When CaV2F12 [P-1] is calculated with r²SCAN+rVV10, the C44 is 14.8 GPa, the C55 is 16.6 GPa, the C66 is 7.4 GPa, the C14 is -3.2 GPa, the C15 is 0.0 GPa and the C16 is -2.3 GPa.
When NdTa3O9 [P21/m] is calculated with r²SCAN, the CBM effective mass is 0.97 m₀.
When orthorhombic Pd3Bi2P [Cmcm] is calculated with r²SCAN, the electric field gradient (EFG) V_zz at bismuth nuclei is 24.8 ×10²¹ V/m², the EFG asymmetry parameter η at the Bi site is 0.29, the absolute value of eQV_zz/h at the bismuth nucleus is 253 MHz, the highest nuclear quadrupole resonance frequency of bismuth is 41.8 MHz, the electric field gradient (EFG) V_zz at phosphorus nuclei is -4.54 ×10²¹ V/m² and the EFG asymmetry parameter η at the P site is 0.67.
When Ca2Cu3O5 [Cmmm] is calculated with r²SCAN, the C11 is 343 GPa, the C12 is 172 GPa, the C13 is 25.0 GPa, the C22 is 340 GPa, the C23 is 34.1 GPa and the C33 is 158 GPa.
When rhombohedral NaBa3BiO6 [R-3c] is calculated with r²SCAN shifted to the HSE06 gap, the E_onset (direct absorption, α = 1/μm) is 3.84 eV, the calculated absorption onset relative to the band gap is 0.32 eV, the E_onset (direct absorption, α = 10/μm) is 4.16 eV, the absorption coefficient at 589 nm from direct transitions is 0.00 per μm and the ideal solar cell efficiency for a 0.5 μm thick absorber with direct absorption only is 0.2 %.
We ran r²SCAN shifted to the HSE06 gap on Ca6Si2O [P21/c] and found that its refractive index n (λ → ∞) is 3.45, its electronic dielectric constant is 11.9, its real part of the complex refractive index at 589 nm is 3.74, its optical birefringence (λ → ∞) is 0.092, its Δn at 589 nm is 0.113 and its E_onset (direct absorption, α = 1/μm) is 1.22 eV.
When monoclinic KPb2UCl8 [P2/m] is calculated with HSE06, the calculated minimum direct band gap is 2.15 eV.
When tetragonal Mg2TiRh4Ga [P4/mmm] is calculated with r²SCAN, the bulk modulus K is 176 GPa.
We ran r²SCAN+U on InCrMo2O8 [P-3m1] and found that its volume is 16.7 Å3/atom.
When tetragonal SrAgIn3 [I4mm] is calculated with r²SCAN, the C11 is 72.1 GPa, the C12 is 23.8 GPa, the C13 is 44.4 GPa, the C33 is 76.2 GPa, the C44 is 22.4 GPa and the C66 is 22.8 GPa.
We ran r²SCAN on monoclinic AcN2 [C2/c] and found that its C46 is 23.6 GPa.
We ran r²SCAN on cubic CaV2Al20 [Fd-3m] and found that its reflectivity for light of wavelength 450 nm is 68 %, its reflectivity for light of wavelength 550 nm is 67 %, its reflectivity for light of wavelength 633 nm is 67 % and its reflectivity for light of wavelength 650 nm is 68 %.